DFT results

At the GFN1-xTB (tight binding) level, SnMo$_{3}$S$_{8}$ [#187] (remark: doubtful: it relaxed to a cell whose proportions differ from the given one's by over 8%) shows a Hill shear modulus of 20.11 GPa, a VRH Young's modulus of 54.53 GPa, an elastic stiffness c11 of 163.6 GPa, an elastic stiffness c12 of 46.88 GPa and an elastic stiffness c13 of 18.01 GPa.
According to GGA-PBE, ordered PbTi$_{0.5}$Hf$_{0.5}$O$_{3}$ [#123] has an E$_{form}$ of -2.36 eV per atom.
According to HSE, double perovskite Ba$_{2}$ScNbO$_{6}$ (+1.6% biaxial strain in the (001) plane) has a theoretical E$_{g}$^dir of 4.132 eV.
According to GGA-PBEsol, TiWTe$_{8}$ [#89] has a lattice constant a of 6.427 Å, a c lattice constant of 6.765 Å, a D$_{calc}$ of 7.443 g/cm^3, an average nearest-neighbor distance of 2.816 Å, a minimum first-shell distance around W of 2.812 Å and a maximum first-shell bond length around tungsten of 2.812 Å.
At the rVV10 level, V$_{3}$MoSe$_{8}$ [#187] shows a total magnetic moment per atom of 0.23 μB per atom.
At the GGA-PBEsol level, InPO$_{4}$ [#152] (remark: doubtful) shows a hole effective mass (harmonic mean over directions) of 4.118 m_0.
According to PET-OMAD-S (machine-learned potential), Ta$_{2}$O$_{5}$ [#59] (-3% uniaxial strain along [001]) (remark: doubtful) has an E$_{strain}$ of 27.81 meV/atom and a σ (uniaxial, tension positive) of -20.20 GPa.
At the r²SCAN level, K$_{2}$CO$_{3}$ [#194] (+3% uniaxial strain along [0001]) shows a theoretical E$_{g}$ of 3.96 eV.
At the GGA-PBEsol level, NiSc [#221] (-1.5% biaxial strain in the (001) plane) (remark: doubtful: the k-mesh, or the interpolation on it, may be too coarse) shows a density of states N(E) averaged over approximately E$_{F}$ ± 0.2 eV of 0.638 states/eV per atom.
At the GGA-PBEsol level, Ga$_{5}$InN$_{6}$ [#156] shows a theoretical E$_{g}$ of 0.70 eV.
At the LDA level, C15 CaAl$_{2}$ (at 2 GPa) shows a density of states N(E) averaged over approximately E$_{F}$ ± 0.2 eV of 0.471 states/eV per atom.
At the GGA-PBE level, Cs$_{2}$In$_{2}$Br$_{3}$F$_{3}$ [#160] shows a hole effective mass (harmonic mean over directions) of 1.261 m_0.
According to SevenNet-l3i5 (machine-learned potential), Pt3NiSi4 [Pmc21] (-1.5% biaxial strain in the (001) plane) has an E$_{strain}$ of 3.958 meV/atom and a direction-averaged in-plane stress σ$_{ip}$ (positive for tension) of -2.862 GPa.
According to GGA-PBEsol, HfN [P-6m2] (remark: doubtful: it includes the strain energy of another functional's geometry) has a total energy with respect to the NaCl-type structure of 396.3 meV/atom.
According to SevenNet-0 (machine-learned potential), GaInO3 [C2/m] has an E$_{form}$ of -1.66 eV per atom.
At the GGA-PBE level, Pt$_{3}$Pb$_{2}$TeS [#160] (-0.5% uniaxial strain along [0001]) shows an average strain perpendicular to the loading direction of 0.287 %.